{"formula": "LaP2", "sg": "Fm-3m", "xc": "AM05", "lowest Γ-point phonon frequency excluding acoustic modes (imaginary reported as negative) [cm⁻¹]": 186.8}
{"formula": "PtMoSe₄", "sg": "C2/m", "xc": "rVV10", "lowest Γ-point phonon frequency excluding acoustic modes (imaginary reported as negative) [cm⁻¹]": -40.15}
{"formula": "Co2Cu4AgMg", "sg": "Pmm2", "xc": "MACE-MPA-0 (machine-learned potential)", "lowest Γ-point phonon frequency excluding acoustic modes (imaginary reported as negative) [cm⁻¹]": 55.45}
{"formula": "Ga₂BN₃", "sg": "Imm2", "case": "P = 2.5 GPa", "xc": "GAM", "lowest Γ-point phonon frequency excluding acoustic modes (imaginary reported as negative) [cm⁻¹]": 164.4}